Computed values

Compound	Symmetry	Functional	Remark	Heat of formation [eV/atom]
CrMn2ZnO6	R3	SOGGA11	doubtful: it includes the strain energy of another functional's geometry	-1.30
La2CaSe3	P-3m1	DFT (r2SCAN)	-	-2.27
HgLi2SiS2Se2	Fmm2	DFT (r2SCAN)	-	-0.92
CdCs2S2	Ibam	hybrid DFT (HSE06)	-	-1.08